LDA (VWN) gives Au2HgScSi2 in P-6m2 a density of states within about 0.2 eV of the Fermi level of 0.316 states/eV per atom. r2SCAN meta-GGA gives AgSn2 in Fm-3m (+0.8% biaxial strain in the (111) plane) a volume of 25.4 Å³/atom. r2SCAN meta-GGA gives Cd2Hg3Te6Zn in P3m1 a computed smallest direct gap of 0.184 eV. DFT (PBEsol) predicts that Nb3Co in Pm-3n has a bulk modulus of 207 GPa. r2SCAN meta-GGA predicts that RbCdYCl6 in P312 has an energy of formation of -2.16 eV/atom. r²SCAN+D3(BJ) gives zinc-blende BeS in F-43m (+2% uniaxial strain along [110]) a computed band gap of 3.43 eV. Experimentally, unstrained BeS (F-43m) has a band gap of 5.5 eV. PBEsol+D3 gives Al2GaInSb4 in P-4m2 a volume of 29.7 Å³/atom. HSE06+BSE gives HfCl4 (hafnium(IV) chloride) in I-42m (with the lattice vectors of TiCl4) a binding energy of the lowest direct exciton of 2.501 eV, an energy of the lowest bright exciton of 4.163 eV and a refractive index at 589 nm with excitons of 1.810. r2SCAN meta-GGA gives GeLiNbOs in F-43m a mean electron mass of 0.34 m_e. DFT-LDA gives SrHe2TiF6 in Fm-3m an energy of formation of -3.08 eV/atom. PBEsol0 predicts that CaC2-type barium dioxide (+2.4% shear, axes [001] and [110]) has a computed smallest direct gap of 4.439 eV. BEEF-vdW gives As4Cd2PbSn in I-42m a density of states within about 0.2 eV of the Fermi level of 0.171 states/eV per atom.